Calculated properties

Task: estimate the HISS result for F on C's site in C [Fd-3m] (net spin 1 μB at charge 0 and 2 μB at charge -1) (remark: may be a broken-symmetry spin state; such values missed their lab check).
Answer: relaxation energy (charge 0, from the geometry of charge -1) 0.10 eV, Huang Rhys factor (charge 0, from the geometry of charge -1) 1.6, effective phonon energy (charge 0, along the 0/-1 configuration coordinate) 63 meV, relaxation energy (charge -1, from the geometry of charge 0) 0.09 eV, Huang Rhys factor (charge -1, from the geometry of charge 0) 1.5 and effective phonon energy (charge -1, along the 0/-1 configuration coordinate) 61 meV

Q: What does r2SCAN meta-GGA give for a substitutional lanthanum impurity at the hafnium site adjacent to a vacancy on the oxygen sublattice in monoclinic HfO2 (3-coordinate O site, mean O–Hf bond length 2.08 Å, spin-only moments 0 μB (charge +1) and 1 μB (charge 0)) (remark: such values missed their lab check)?
A: The relaxation energy (charge +1, from the geometry of charge 0) is 1.15 eV, the Huang Rhys factor (charge +1, from the geometry of charge 0) is 38, the effective phonon energy (charge +1, along the +1/0 configuration coordinate) is 25 meV, the relaxation energy (charge 0, from the geometry of charge +1) is 1.18 eV, the Huang Rhys factor (charge 0, from the geometry of charge +1) is 36 and the effective phonon energy (charge 0, along the +1/0 configuration coordinate) is 28 meV.